Simulation summary

Compound & Space group & Case & Functional & Remark & Result \\
\hline
copper & Fm-3m & F randomly substituted for Cu, concentration of 12.0 per 100 host sites, no thermal vibrations, isotropic average & PBEsol + Kubo-Greenwood & the lattice partly rebuilt itself on relaxing & residual resistivity ρ_0 65.2 micro-ohm cm; concentration-normalised residual resistivity of the defects 5.4 μΩ cm per % of sites \\
amorphous 5:1:6 indium-gallium-zinc oxide & - & O atom (bonded to 4 In; 2.99 Å from the defect) at an O vacancy (charge +2; the missing O was bonded to 2 In and 2 Zn; nearest metals Zn at 2.1 Å, In at 2.2 Å, In at 2.6 Å, Zn at 2.8 Å and Zn at 3.1 Å) & HSE06 on r²SCAN geometries & such values missed their lab check; a learned potential made the glass & C_Q(¹⁷O) -3.39 MHz \\